Computed values

Compound  Space group  System  Functional  Remark  Result
indium gallium zinc oxide InGaZnO₄  P2/m  complex formed by Si replacing Ga and an O interstitial, Ga and Zn ordered in rows, charge +1, on the O site with 1 Ga at 1.94 Å and 3 In at 2.21 to 2.23 Å, atom: Zn with 5 O at 1.94 to 2.41 Å, 3.1 Å from the defect  PBEsol ΔSCF on r2SCAN geometries  such values missed their lab check, which had only other elements  change in zinc 2p binding energy from its perfect-crystal value 0.49 eV
SiF₂ on the (110) surface of molybdenum  -  -  optB88-vdW//rev-vdW-DF2  the same calculation in rev-vdW-DF2 missed its lab check  adsorption energy E_ads (negative = bound) -2.36 eV; reaction energy to form it from the gases HF, SiH₄ and H₂ -3.55 eV